Relaxed structures from a DFT study of rock-salt MgO with 4 Be for Mg in 16 formula units; one quasi-random cell, (111) film at +1% biaxial strain

They can include metastable forms, forms that only their symmetry keeps from distorting, and reference structures, such as a clean host or a free molecule. Many lattices were held, and may come from another functional. Learned potentials proposed many of the starting structures, and made any amorphous part.

A crystal, started in the rock salt structure (4 Be, 12 Mg and 16 O atoms), loosely relaxed in PBEsol while clamped as a (111) film:
32
Lattice="4.122 4.1532 4.0722 4.278 4.2926 -4.3604 -4.079 4.2211 -4.2223" pbc="T T T"
Be 0.656 6.972 -6.943
O 2.198 10.455 -6.519
O 0.208 8.35 -6.376
Mg 4.249 8.439 -4.446
Mg 2.086 6.313 -4.298
Mg -1.925 6.375 -4.348
Mg 0.166 8.368 -4.297
O 4.317 10.556 -4.331
O -2.172 4.281 -4.088
O 0.049 6.335 -4.138
O 2.216 8.467 -4.113
Be 2.656 8.928 -2.66
Be -1.837 4.587 -2.494
O 6.188 10.522 -2.42
Mg 2.239 4.114 -2.274
Mg 4.159 6.213 -2.289
O 4.083 8.317 -2.313
Mg 6.212 8.459 -2.289
O 2.083 10.397 -2.318
O -0.274 4.202 -2.154
O 2.12 6.109 -2.208
Mg 0.105 6.37 -2.122
Be 0.438 8.767 -0.602
Mg 4.124 8.428 -0.262
Mg 2.113 6.233 -0.214
O 4.136 6.263 -0.155
Mg 6.267 6.348 -0.225
O 6.121 8.359 -0.236
O -0.009 1.941 -0.076
O 2.036 4.137 -0.088
Mg 4.015 6.286 1.888
O 4.022 4.196 2.16

A crystal, started in the rock salt structure (4 Be, 12 Mg and 16 O atoms), relaxed in PBEsol while clamped as a (111) film:
32
Lattice="4.1691 4.1489 4.0772 4.2937 4.2912 -4.3588 -4.0947 4.2226 -4.2239" pbc="T T T"
O 0.301 8.474 -6.633
Be 1.815 7.987 -6.23
O 2.183 8.438 -4.751
O 0.082 6.281 -4.484
Mg 2.249 10.466 -4.522
Mg 2.309 6.383 -4.362
Mg 0.157 8.436 -4.389
O 2.451 4.273 -4.263
Be 4.057 12.157 -4.046
Mg 4.339 6.448 -2.363
O 0.258 8.405 -2.374
Mg -0.006 6.262 -2.271
O 2.159 6.498 -2.279
O 4.397 8.596 -2.317
O 2.363 10.529 -2.341
Mg 2.218 4.246 -2.174
O 0.237 4.257 -2.245
O -1.938 2.217 -2.135
Mg 0.147 2.163 -2.121
Be 3.791 9.99 -1.939
Be 1.695 8.027 -1.834
O 2.189 8.365 -0.394
O 4.296 6.318 -0.231
O 0.046 6.381 -0.191
Mg 4.241 8.34 -0.172
O 0.034 2.263 -0.051
Mg 0.029 4.272 -0.115
O 2.202 4.287 -0.132
Mg 2.152 6.337 -0.081
Mg 2.007 2.027 -0.009
O 2.095 2.241 1.993
Mg 2.187 4.259 2
